Calculations on a Hf atom (bonded to 6 O at 1.97 to 2.34 Å and 1 H at 2.03 Å; bonded to the added H; 1.2 Å into the amorphous HfO2 from the SiO2/HfO2 interface nearest the channel's lower face) at interstitial H (charge -1; 0.6 Å into the amorphous SiO2 from the SiO2/HfO2 interface nearest the channel's lower face) in a stack of HfO₂/SiO₂/(110) Si heterostructure with PBEsol ΔSCF on HSE06 geometries (remark: atoms' shifts narrowly missed their lab check; one small model of the interface; without the defect, a final state kept from drawing electrons into an empty level; a final state kept from drawing electrons into an empty level; the frozen core made Hf's shifts 21% too large in test molecules) yield a core-level Hf 4f binding-energy shift (relative to the same atom without the defect) of -0.59 eV, an initial-state part of the Hf 4f shift (relative to the same atom without the defect) of -0.43 eV and a final-state (screening) part of the Hf 4f shift (relative to the same atom without the defect) of -0.16 eV.
Calculations on a Hf atom (bonded to 6 O at 1.97 to 2.40 Å; 3.1 Å from the defect's centre; 1.3 Å into the orthorhombic Hf0.5Zr0.5O2 from the interface) at an O vacancy with added N (charge +5; 1.4 Å into the amorphous SiO2 from the interface) in a stack of o-Hf₀.₅Zr₀.₅O₂(100) on a-SiO₂ with PBEsol ΔSCF on HSE06 geometries (remark: atoms' shifts narrowly missed their lab check; one small model of the interface; the alloy is an ordered stand-in; includes a wider rearrangement of the stack; atoms move off their sites; a final state kept from drawing electrons into an empty level; the frozen core made Hf's shifts 21% too large in test molecules) yield a core-level Hf 4f binding-energy shift (relative to the same atom without the defect) of 0.99 eV, an initial-state part of the Hf 4f shift (relative to the same atom without the defect) of 1.03 eV and a final-state (screening) part of the Hf 4f shift (relative to the same atom without the defect) of -0.04 eV.
Calculations on a Hf atom (bonded to 5 O at 1.96 to 2.15 Å; 3.7 Å from the defect's centre; 2.3 Å into the amorphous HfO2 from the interface) at a Si vacancy (charge 0; 0.4 Å into the Si from the interface) in a stack of HfO2 on Si(001) with HSE06 ΔSCF (remark: atoms' shifts narrowly missed their lab check; one small model of the interface; the frozen core made Hf's shifts 21% too large in test molecules) yield a core-level Hf 4f binding-energy shift (relative to the same atom without the defect) of 0.40 eV.
With HSE06 ΔSCF on r²SCAN geometries, we obtain for a complex of a substitutional phosphorus impurity at the silicon site and the oxygen vacancy (PSi–VO) in zircon-type HfSiO₄ (charge -3, atom: Hf with 7 O at 2.15 to 2.44 Å and 1 P at 2.42 Å, 2.4 Å from the defect) (remark: such values missed their lab check, which had only other elements; the frozen core may make Hf's shifts 10 to 20% too large) a core-level Hf 4f binding-energy shift (relative to the perfect crystal) of -2.36 eV.
Calculations on a complex of a substitutional barium impurity at the hafnium site and a substitutional sulfur impurity at the oxygen site (BaHf–SO) in monoclinic HfO₂ in P2₁/c (charge -2, on the O site with 3 Hf at 2.04 to 2.14 Å, atom: Hf with 6 O at 2.02 to 2.25 Å and 1 S at 2.44 Å, 2.4 Å from the defect) with HSE06 ΔSCF on r²SCAN geometries (remark: such values missed their lab check, which had only other elements; the frozen core may make Hf's shifts 10 to 20% too large) yield a core-level Hf 4f binding-energy shift (relative to the perfect crystal) of -0.70 eV.